α-cristobalite SiO2(101) with 4.9 single silanols per nm², band of the antisymmetric C-H stretch of CH3 bonded to C (the lower in wavenumber of 2 such; 2 modes per cell) at the reacting site after the step O-H* + Hf(MeCp)2Me(OMe) → O-Hf(MeCp)2(OMe)* + CH4, 1.6 nm² cell
functional: rev-vdW-DF2
remark: not checked against measurements; the product may have lower forms
surface-normal component of the infrared intensity per cell: 0.4 km/mol

adsorbate-free Si(001)-(2x1), band of the antisymmetric stretch of H bonded to two Si (one mode per cell) at the reacting site after the step Si2H6(g) → Si2H5* + H* (at the two atoms of one dimer (bare Si and bare Si)), in-plane cell area of 2.4 nm²
functional: r²SCAN+rVV10
remark: not checked against measurements; this method's intensities are noisy on Si and Ge, and weak ones by twofold or more; the product may have lower forms
surface-normal component of the infrared intensity per cell: 110 km/mol